Calculations on Ba₂Al₄AsP₃ (No. 4) (under uniaxial strain of -1.5% in the [100] direction, other dimensions fixed) with PBE+D4 (remark: doubtful: the k-points may have missed a band edge, or a crossing of bands) yield an electron effective mass of 0.49 electron masses.
With GLLB-SC, we obtain for Mg₂GeSiN₄ (No. 4) a calculated band gap of 5.75 eV.
With PBE0@PBE, we obtain for GaAl5N6 (P3m1) a calculated band gap of 5.50 eV.
With r2SCAN+rVV10, we obtain for Ta₃Si₅ (No. 123) (external pressure of 15 GPa) a density of states within about 0.2 eV of the Fermi level of 0.696 states/eV per atom.
With DFT (PBE), we obtain for Cs2YTa2O8 (P4/mmm) a volume of 17.8 Å³ per atom.
Calculations on Y₂Sc₅GaN₈ (No. 21) with DFT (r2SCAN) yield a formation energy of -1.81 eV per atom.
Calculations on TaW2 (I4/mmm) with EAM (force field) yield a bulk modulus of 263 GPa.
Calculations on K₂Te₃ (No. 62) (applied [010]–[001] shear of +1.2%) with DFT (PBEsol) yield a mean distance to the nearest neighbour of 3.098 Å, a shortest distance from K to its first shell of neighbours of 3.465 Å and a longest distance from K to its first shell of neighbours of 3.912 Å.
With DFT (PBE), we obtain for Tl₂SnCl₆ (No. 225) (-0.8% biaxial strain parallel to (110)) (remark: doubtful) a hole mass (harmonic mean over directions) of 1.772 m_e.
With GW (G₀W₀@PBE), we obtain for CdZnF₄ (No. 65) (under uniaxial strain of -3% in the [100] direction, other dimensions fixed) a calculated band gap of 6.15 eV.
With r2SCAN+rVV10, we obtain for AlP₂N₃ (No. 42) (remark: doubtful) a formation energy of 0.23 eV per atom.
Calculations on InGa₂AlSb₄ (No. 160) with DFT-LDA yield a volume of 29.4 Å³ per atom.